Simulation summary

Compound  Space group  Functional  Remark  ΔE_f [eV/atom]
ordered CuIn0.5Al0.5O2  P2/m  DFT-PBEsol  -  -1.61
RuW7  Im-3m  DFT (LDA)  -  0.09
Ba2ScTaO6  Pmm2  DFT (r2SCAN)  -  -3.47
ZnMnTe2  Pmmm  DFT-PBEsol  -  -0.05
PtPdSn2  P-3m1  PET-OMat-S (machine-learned potential)  -  -0.56
Mg2HgS2Se  P3m1  vdW-DF  -  -1.18
Sc4Ga3PN8  Pm  DFT-PBE  -  -0.89
SRO  Imma  DFT-PBEsol  -  -1.88
Au2O3I  R-3m  DFT-PBE  doubtful: it includes the strain energy of another functional's geometry  0.22
TaW  Amm2  DFT-PBE  -  -0.06
SrCaRu2O6  I-42m  DFT (LDA)  doubtful: it includes the strain energy of another functional's geometry  -2.25
β-tin nitride  -  DFT-PBE  -  0.35